First-principles data

- isolated HfO2(010) slab of 5 cation layers cleaved from the bulk polar orthorhombic Pmn21 phase, orientation given in the axes of a 3.4 × 5.1 × 3.8 Å cell, both faces clean: r2SCAN+rVV10 (remark: not checked against measurements) surface formation energy (mean of both faces) 1.88 J m⁻², energy above the bulk monoclinic (P21/c) polymorph 715.7 meV per cation, ΔE_bulk of the parent phase relative to the m-phase (P21/c) 109.9 meV per cation, magnitude of the vacuum-level offset between the two faces 0.66 eV
- free-standing (110) slab of monoclinic (P21/c) ZrO2 with 6 cation layers, clean slab: one-shot HSE06 on r2SCAN+rVV10 orbitals and geometries (remark: not checked against measurements) surface formation energy (mean of both faces) 1.36 J m⁻², energy above the bulk monoclinic (P21/c) polymorph 546.2 meV per cation
- a free-standing (100) film of 8 cation layers cut from tetragonal (P42/nmc) Hf0.5Zr0.5O2, indexed on a 3.6 × 3.6 × 5.2 Å cell, Hf and Zr in alternate planes, 2×1 cell, bare: r2SCAN on r2SCAN+rVV10 geometries (remark: not checked against measurements; it may have no barrier to the lower form; only metastable) surface formation energy (mean of both faces) 1.69 J m⁻², energy above the bulk monoclinic (P21/c) polymorph 602.3 meV per cation, magnitude of the vacuum-level offset between the two faces 1.51 eV